Computed values

[DFT (r2SCAN)] zinc-blende gallium(III) arsenide (1 1 0) surface in F-43m: ionization potential = 5.2 eV; vs lab value: ionisation energy = 5.47 eV ((110) face, 300 K, photoelectric threshold)
[DFT (r2SCAN)] potassium hexafluororuthenate(V) in R-3m, (11-20) slab: ionization potential = 8.7 eV
[r²SCAN+U] CsTlMnCl4 (0 0 1) surface in P4/nmm: ionization potential = 5.2 eV
[r²SCAN+rVV10] Na2Bi4O7 in P-1, (001) surface: ionization potential = 4.3 eV
[r²SCAN+rVV10] wurtz-stannite Li2CdSnS4 (0 1 0) surface: ionization potential = 6.3 eV
[r²SCAN+rVV10] aluminium monoselenide (0001) surface in P63/mmc: ionization potential = 5.8 eV
[DFT (r2SCAN)] Lu2MgS4 (1 0 0) surface in Fd-3m: ionization potential = 6.0 eV
[DFT (r2SCAN)] Li2TiN2 (0001) surface in P-3m1: ionization potential = 2.1 eV
[r²SCAN+rVV10] tricalcium uranate (01-12) surface in R-3: ionization potential = 4.6 eV
[r²SCAN+rVV10] CaScSbTe (10-10) surface in P63mc: ionization potential = 4.7 eV
[DFT (r2SCAN)] Ba3Y2O6 (1 0 1) surface in I4/mmm: ionization potential = 4.2 eV
[r²SCAN+rVV10] chalcopyrite BeSiAs2 (1 1 0) surface: ionization potential = 5.5 eV
[r²SCAN+rVV10] Cd3Te2S (11-20) surface in P3m1: ionization potential = 5.7 eV
[DFT (r2SCAN)] lithium titanyl arsenate (0 0 1) surface in Pnma: ionization potential = 7.1 eV
[r²SCAN+rVV10] K2NiF4-type CaNdAlO4 (1 1 0) surface in I4mm (remark: 4f levels left out): ionization potential = 6.1 eV
[DFT (r2SCAN)] Y3InO6 (1 1 0) surface in Cmc21: ionization potential = 5.6 eV